| crystal | case | functional | remark | thermodynamic charge-state transition energy (-2/-3) measured from the valence band top of amorphous SiO2 [eV] | Ec − E(-2/-3), amorphous SiO2 [eV] |
|---|---|---|---|---|---|
| Si vacancy near the interface of nitridated SiO2 with the polar faces of 4H-SiC | 3.8 Å into the 4H-SiC from interface 2, the C face, (000-1), of 4H-SiC against nitrided SiO2, at a site bonded to 4 C | HSE06 | one site in one model; this method missed its lab check | 5.14 | 2.33 |